{"formula": "WC", "sg": "P-6m2", "case": "Cd migration by the vacancy mechanism, on C's site, paired with a vacancy of C", "xc": "RPBE on r2SCAN geometries", "remark": "the same calculation in r2SCAN missed its lab check; an upper bound", "Q at fixed vacancy concentration [eV]": 2.38}